Computed values

Q: What does ωB97X-D3(BJ) give for the gas-phase protolysis TaH2Cp2Cl + HCl → TaHCp2Cl2 + H2?
A: The bond length r(Ta–H) (reactant 1, reacting bond) is 1.75 Å, the Mayer bond order (MBO) of the reactive Ta–H bond in the first reactant is 0.92, the Hirshfeld partial charge on the Ta atom of the first reactant is 0.35 e, the reacting H-Cl bond distance in reactant 2 is 1.28 Å and the Mayer's bond order for the reacting hydrogen-chlorine bond in the second-listed reactant is 0.99.

Task: estimate the LAK on r2SCAN geometries result for InGaZnO₄:Ce (R3m, 11.1% substitution on the In site, [Ce] = 1.4×10²¹ cm⁻³) (crystal with Ga and Zn in separate layers, periodic array of neutral dopants, at the undoped r2SCAN lattice, no spin-orbit coupling) (remark: not checked against measurements; dopant states pin the Fermi level, so the carrier count is an estimate).
Answer: band velocity relative to the undoped band's (corrected for the array's band folding, conduction band, at the level that 0.5 electrons per dopant would reach) 0.98, spectral weight kept by the unfolded band (conduction band, at the level that 0.5 electrons per dopant would reach) 90 %, share of the band on Ce (conduction band, at the level that 0.5 electrons per dopant would reach) 3.1 % and share of the band on the replaced atom before doping (conduction band, at the level that 0.5 electrons per dopant would reach) 3.0 %

Q: What does r2SCAN+rVV10//rev-vdW-DF2 give for the Co(CO)₂/CoAl(110) adsorption system (Al/Co-terminated, 5.5 AlCl/nm² preadsorbed) (0.91 nm² cell) (remark: the same calculation in rev-vdW-DF2 missed its lab check on clean surfaces; the layer rearranges into a higher form than its reference, and a lower one may exist; the slab's lower magnetic state isn't used)?
A: The reaction energy to form it from solid cobalt and gaseous CH₄, H₂O and H₂ is 2.67 eV.

Task: estimate the RPBE//rev-vdW-DF2 result for SiH₃SiHSiH₃ adsorbed on Si-terminated Mo₃Si(110) with 8.9 × 10¹⁴ atoms/cm² of predeposited Si (1.35 nm² cell) (remark: the same calculation in rev-vdW-DF2 missed its lab check on clean surfaces; an adsorbate has partly split).
Answer: E_ads − E_ads(clean surface), positive if weaker 0.89 eV

Task: estimate the HSE06 result for a substitutional Mn impurity in diamond-cubic Ge (at the measured lattice, charge -2, spin 5/2, about Td symmetry, nucleus: Ge with 3 Ge at 2.43 to 2.44 Å and 1 Mn at 2.46 Å, 2.46 Å from the atom with the most spin, mean of 4 alike) (remark: the isotropic part lacks core polarization).
Answer: a_iso(⁷³Ge) 4.22 MHz and b(⁷³Ge) (hyperfine tensor with A∥ = a + 2b) 0.25 MHz

Q: What does HSE06 give for a Ge–Cu defect pair (Ge_{Si}–Cuᵢ) in low quartz (SiO₂) (in its lowest form at each charge) (remark: the supercell may bias an open shell's anisotropy; not checked against measurements)?
A: The thermodynamic transition level ε(+2/+1) relative to the valence band maximum at a hydrostatic volumetric strain of -1.5% is 1.529 eV, the thermodynamic transition level ε(+2/+1) relative to the valence band maximum at a hydrostatic volumetric strain of +1.5% is 1.465 eV, the defect level E(+2/+1) − Ev, (001) biaxial strain of -2% is 1.543 eV, the defect level E(+2/+1) − Ev, (001) biaxial strain of +2% is 1.429 eV, the CTL (+2/+1) from the valence band edge at -1% strain, [100] uniaxial loading, most favourable orientation is 1.526 eV and the CTL (+2/+1) from the valence band edge at +1% strain, [100] uniaxial loading, most favourable orientation is 1.489 eV.

Q: What does PBE0-D3(BJ)//ωB97X-D3(BJ) give for the gas-phase dissociative electron attachment e⁻ + BMe2Ph → BMePh⁻ + CH3 (remark: not checked against measurements; a ground state's spin is unsure)?
A: The 0 K thermochemical threshold energy is 3.94 eV.

Q: What does RPBE//r2SCAN+rVV10 give for the reaction Ca(HCOO)* + HCOOH(g) → Ca(HCOO)2* + H* (on O) at a top Ca atom (originally bonded to 5 O) on adsorbate-free CaO(100) (1.37 nm² cell) (remark: not checked against measurements; a state may be metastable)?
A: The ΔE of ligand uptake is -1.09 eV.

Task: estimate the LAK on r2SCAN geometries result for a Ga atom (bonded to 4 O; 3.72 Å from the defect) at an O vacancy with one H 2.1 Å away (charge +1; as H on metal; the missing O was bonded to 3 Ga; the metals nearest to the vacant site are Ga at 1.9 Å, Ga at 2.2 Å, Ga at 2.4 Å, Zn at 2.6 Å and Zn at 2.7 Å) in Ga-Zn-O in the amorphous phase (Ga:Zn at. ratio 1:2) (remark: such values missed their lab check; a learned potential made the glass; the sign means little, as η is near 1).
Answer: ⁷¹Ga quadrupolar coupling constant C_Q 12.7 MHz

Task: estimate the PBE0-D3(BJ)//ωB97X-D3(BJ) result for the gas-phase ligand metathesis Co(acac)2 + SiH₂I₂ → Co(acac)I + SiH₂IOC(CH₃)(CHC(CH₃)(O)) (acac: acetylacetonate) (remark: not checked against measurements).
Answer: enthalpy of TS 2 of 2 at 298 K relative to the separated reactants, quartet surface 12.0 kJ/mol

Task: estimate the DD-r2SCAN result for a Mg–vacancy defect pair (Mg_{Ga}–V_{Ga}) in wurtzite GaN (net spin 1 μB at charge +1 and 0 μB at charge 0) (remark: such values missed their lab check).
Answer: vertical transition energy for radiative electron capture, initial charge state +1 1.63 eV, vertical absorption energy for exciting an electron from the defect at charge 0 to the conduction band 2.95 eV, vertical PL energy, valence band hole captured by the defect at q = 0 0.75 eV and E_opt (vertical), hole photoionization to the valence band from charge +1 2.06 eV

Q: What does rev-vdW-DF2 give for the reaction SiHCl₃* → SiHCl₂* + Cl* on Co/Si-terminated CoSi(100) precovered with 8.5 Cl per nm² (1.17 nm² cell) (remark: the saddle has no imaginary mode on a rigid slab; the layer rearranges into a higher form than its reference, and a lower one may exist)?
A: The length of the breaking Si-Cl bond in the transition state is 3.09 Å, the net adsorbate charge at the transition state from Bader analysis is -0.21 e and the E_ZPE(TS) − E_ZPE(IS) is -0.05 eV.

Task: estimate the RPBE//rev-vdW-DF2 result for a TaF₄ adsorbate on Al-terminated Al₃Ta(110) bearing 2.9 I atoms nm⁻² (1.4 nm² cell) (remark: the same calculation in rev-vdW-DF2 missed its lab check on clean surfaces).
Answer: ΔE_ads (negative for stable adsorption) -1.89 eV and E_ads − E_ads(clean surface), positive if weaker 0.03 eV

Task: estimate the r2SCAN on HSE06 geometries result for La on Zr's site next to Ta on Zr's site in monoclinic ZrO2 in P21/c (charge +1, spin 1/2, about C1 symmetry, nucleus: Zr with 7 O at 2.01 to 2.71 Å, 2.71 Å from the atom with the most spin) (remark: hardly checked against measurements for such a metal; a lower, rearranged state exists; the isotropic part is numerically unsure by about 3 MHz; the isotropic part lacks core polarization; in a test radical the isotropic part was over 25% off the all-electron value).
Answer: isotropic component of the ⁹¹Zr hyperfine tensor 7.38 MHz

Task: estimate the PBEsol on HSE06 geometries result for a C–Ga defect pair (C_{Al}–Ga_{Al}) in corundum (Al₂O₃) (charge 0, spin 1/2, about C1 symmetry, nucleus: Ga with 6 O at 1.79 to 2.23 Å, part of the defect, 3.18 Å from the atom with the most spin) (remark: this charge is never the stable one; the isotropic part lacks core polarization).
Answer: ⁶⁹Ga isotropic hyperfine coupling 115 MHz and dipolar hyperfine coupling T(⁶⁹Ga) (A∥ = A_iso + 2T) 3.94 MHz

Task: estimate the r2SCAN+rVV10 result for SnS2 in P-3m1 (1T polytype) (remark: on a k-mesh that may miss the band edges).
Answer: theoretical band gap energy Eg 1.73 eV
As measured, SnS2 (CdI2 type, P-3m1) has a band gap of 2.22 eV (single crystal, 300 K, indirect, allowed transitions, optical absorption).